DFT results

formula; space group; system; method; remark; result
In₂GaAuO₆; P1̄, No. 2; -; DFT-r2SCAN; -; "lowest optical phonon at the zone centre (negative if imaginary) 87.00 cm⁻¹; mean electronic relative permittivity 5.418; long-wavelength refractive index (mean over directions) 2.328"
Mn₃Ni₂; Immm, No. 71; -; OFR2; doubtful: it includes the strain energy of another functional's geometry; formation energy 0.1 eV per atom
CsRbSiH₆; F4̄3m, No. 216; -; DFT-r2SCAN; -; "hole mass (harmonic mean over directions) 1.806 m_e; highest zone-centre vibration of the computed cell 1805 cm⁻¹; energy of mixing from Cs2SiH6 and Rb2SiH6 in the Fm-3m structure 5.494 meV/atom"
Ag₃Sb; Pmmn, No. 59; biaxially strained by +0.75% in the (010) plane; DFT-r2SCAN; without LO-TO splitting; highest zone-center phonon frequency 136 cm⁻¹
Ta₃W₂Ru; Cmm2, No. 35; -; DFT-PBEsol; -; lowest optical phonon at the zone centre (negative if imaginary) 57.93 cm⁻¹
ordered Mg₀.₆Zn₀.₄O; Immm, No. 71; external pressure of 6 GPa; SCAN+rVV10; -; theoretical smallest direct gap 3.997 eV
Hf₃Ni₂Ga; P4/mmm, No. 123; -; DFT-PBEsol; -; "density of states within about 0.2 eV of the Fermi level 0.747 states/eV per atom; shear modulus (Hill average) 48.13 GPa; Young's modulus (Hill average) 130.0 GPa; elastic constant C11 204.4 GPa; elastic constant C12 120.5 GPa; elastic constant C13 112.6 GPa"
MnRu₂Sn; R3̄m, No. 166; lattice parameters set to MnRu₂Ga values; DFT-r2SCAN; -; net magnetic moment 0.0 μB per atom